First-principles data

Calculations on trigonal Co2NiIn3 (space group P-3m1, No. 164) with PBE yield a volume per atom of 15.5 Å³ per atom.

Calculations on cubic Fe (iron) (space group Fm-3m, No. 225) with SevenNet-l3i5 (machine-learned potential) yield a Voigt–Reuss–Hill shear modulus of 68.82 GPa, a Young's modulus (Voigt–Reuss–Hill average) of 174.0 GPa and a ΔE vs. BCC of 26.05 meV atom⁻¹. Measurements on Fe (Im-3m) find a shear modulus of 80.26 GPa (298 K). Measurements on Fe (bcc, Im-3m) find a Young's modulus of 211 GPa.

Calculations on rhombohedral FeCoC2O6 (space group R-3, No. 148) with SevenNet-l3i5 (machine-learned potential) yield a stiffness matrix element C44 of 28.02 GPa, a Poisson's ratio (Hill) of 0.363, a longitudinal acoustic velocity (polycrystalline average) of 6.325 km/s, an aggregate shear-wave velocity V_S of 2.933 km/s and a θ_D from elastic constants of 457.7 K.

With PBE, we obtain for trigonal NbRu3Al2 (space group P-3m1, No. 164) a density of states N(E) averaged over approximately E_F ± 0.2 eV of 0.459 states/eV per atom, a free-carrier plasma energy averaged over all directions of 3.657 eV, an in-plane Drude plasma frequency of 3.766 eV, a bare c-axis plasma frequency ω_p,c of 3.427 eV, a product of resistivity and electron mean free path, averaged over directions of 15.82 10⁻¹⁶ Ω m² and a ρλ perpendicular to the c-axis of 15.07 10⁻¹⁶ Ω m².